{"compound": "a-InGaZnO (In:Ga:Zn = 2:3:1)", "system": "In atom (bonded to 5 O; 3.96 Å from the defect) at an O vacancy holding one H (charge +1; as H on metal; the missing O was bonded to 3 In and 1 Ga; nearest metals In at 2.3 Å, In at 2.4 Å, Ga at 2.4 Å, In at 2.5 Å and Ga at 2.8 Å)", "method": "r²SCAN", "remark": "not checked against measurements; a learned potential made the glass; without the cell's charged background, about 0.2 eV higher per unit of positive charge; with the core hole its sign may differ", "initial-state In 1s core-level shift (CLS) from the mean In binding energy in the defect-free film [eV]": 0.27, "In 1s binding energy shift without final-state effects, relative to the same atom in the absence of the defect [eV]": 0.03}